DFT results

* low-cristobalite SiO2 (101) facet terminated by single silanols at 4.9/nm², C atom (in C12H34N4Zr; bonded to 3 H and N; C-N 1.45 Å) of reacted Zr(NEtMe)4 (turned into C12H34N4Zr (with H2 from the slab, on O)), coverage 0.61 per nm²: r²SCAN ΔSCF on r²SCAN+rVV10 geometries (remark: its lab check passed, but had no case like this; other products may be lower) C 1s BE (vs. E_vac of the adsorbate-free surface, one-point calibration to experiment) 291.98 eV
* bare, unpassivated (-111) surface of the monoclinic polymorph of HfO2, C atom (in C2H6N; bonded to 3 H and N; C-N 1.45 Å) of reacted SiMe2(NMe2)2 (split into C4H12NSi (on Hf and O) and C2H6N (on Hf)), coverage 0.76 per nm²: HSE06 ΔSCF on r²SCAN+rVV10 geometries (remark: its lab check passed, but had no case like this; other products may be lower) C 1s BE (vs. E_vac of the adsorbate-free surface, one-point calibration to experiment) 290.44 eV
* am-Al2O3 with a surface OH concentration of 7.2 per nm², C atom (bonded to 3 H and C) of intact adsorbed EtCOOH, coverage 0.90 per nm²: HSE06 ΔSCF on r²SCAN+rVV10 geometries (remark: one small patch, and a learned potential made the glass; the surface is metastable, as it has a lower form) C 1s BE (vs. E_vac of the adsorbate-free surface, one-point calibration to experiment) 290.60 eV
* ruthenium (0001) bearing a complete H adlayer in the fcc positions, C atom (in C2H2F3O2; bonded to H, 2 O and C) of reacted CF3COOH (turned into C2H2F3O2 (with H from the slab, on Ru)), coverage 0.99 per nm²: RPBE ΔSCF on r²SCAN+rVV10 geometries (remark: its lab check passed, but had no case like this; other products may be lower) C 1s core-level binding energy relative to EF (calibrated against one experimental peak) 287.88 eV